Calculated properties

Calculations on Ta at the Nb position in TiNbC2 (R-3m) (1 in 7) with GGA-PBEsol yield a density of states within about 0.4 eV of the Fermi level of 0.308 states/eV per atom.
With r²SCAN, we obtain for ZrTiO4 (C2/m) a volume of 13.3 Å³/atom.
Calculations on a sheet of GeSSe (P3m1) (1 layer) with SCAN yield a computed band gap of 0.27 eV.
Calculations on a neutral missing N atom (site 1 of 2) in Ti4CN3 (R-3m) (32-atom cell) with GGA-PBEsol yield a density of states within about 0.4 eV of the Fermi level of 0.358 states/eV per atom.
With PW91, we obtain for TiTaSi2(1 0 0) (Immm) (8.9 Å film) (remark: doubtful: it includes the strain energy of another functional's geometry) a surface energy of 1.96 J/m2.
Calculations on a neutral missing O atom (next to 4 Ba and 2 Sr) in Ba5SrO6 (C2/m) (24-atom cell) with GGA-PBE yield a net spin moment of the cell of 0.000 μB and a largest spin moment on one atom of 0.000 μB.
With HSE06@PBE, we obtain for the (001) surface of alpha-PbF2 (Pnma) (7.6 Å film) a computed band gap of 5.71 eV. When bulk PbF2 (cubic, Fm-3m) is measured, the band gap is 5.0 eV.
With PBEsol+SOC, we obtain for a neutral missing N atom (site 1 of 3) in ordered Zr0.25Ti1.75N (Amm2) (24-atom cell, from the pure elements) (remark: doubtful: it includes the strain energy of another functional's geometry) a formation energy of 4.71 eV.
Calculations on a 2D sheet of ordered GaTe0.5Se0.5 (R3m) (4 layers) with HSE06@PBE (remark: doubtful) yield an electron affinity of 4.74 eV.
With GGA-PBEsol, we obtain for MnPdGe(10-10) (P-62m) (10.2 Å film) a net magnetic moment of 1.18 μB/atom.
With HSE06@PBE, we obtain for vacancy-ordered double perovskite cesium tin(IV) iodide(1 1 1) (7.0 Å film) an electron affinity of 4.96 eV.
Calculations on the (11-20) facet of ZnSiN2 (zinc silicon nitride) (R3m) (9.3 Å film) with PBE+D3(BJ) yield an ionization energy of 5.41 eV.
Calculations on ZrTiSiGe(0 1 0) (P21/m) (7.4 Å film) with PET-MAD-S 1.6 (machine-learned potential) yield a surface energy of 1.81 J/m2.
Calculations on Cl at the O position (next to 1 Cd and 3 Sn) in CdSn2O3 (C2/m) (1 in 18) with PBE+D3(BJ) yield a substitution energy of 1.84 eV.
Calculations on C at the N position (site 1 of 6) in Hf2TiNb3N6 (P3m1) (1 in 24) with PET-OMAD-S (machine-learned potential) yield a substitution energy of 1.54 eV.
With DFT-LDA, we obtain for ordered Al0.25Ga0.75Sb (P3m1) (remark: doubtful: it includes the strain energy of another functional's geometry) an energy of mixing from AlSb and GaSb in the P63mc structure of 2.087 meV/atom.
With GGA-PBE, we obtain for the (11-20) surface of NaBiSSe (R3m) (8.2 Å film) (remark: doubtful: it includes the strain energy of another functional's geometry) a surface energy of 0.33 J/m2.
With PET-OMat-S (machine-learned potential), we obtain for In4Ga2PSb5 (P3m1) a volume of 32.7 Å³/atom.
Calculations on TiVSi4(0 1 0) (Amm2) (8.7 Å film) with GGA-PBE yield a work function of 4.43 eV.
Calculations on ScCd3(0001) (P63/mmc) (7.2 Å film) with GGA-PBEsol yield a surface energy of 0.96 J/m2.
With rVV10, we obtain for AgBP2S6 (C2) a formation energy of -0.20 eV/atom.
With r²SCAN, we obtain for a neutral missing Au atom (site 2 of 2) in LiAgAu2I8 (P-1) (24-atom cell, from the pure elements) (remark: doubtful: it includes the strain energy of another functional's geometry) a formation energy of 1.28 eV.
With GGA-PBE, we obtain for w-boron nitride(11-20) (P63mc) (5.1 Å film) a surface energy of 2.08 J/m2.
With GGA-PBE, we obtain for ordered Mg0.8Cd0.2O (Immm) a mean electron effective mass of 0.31 m_e.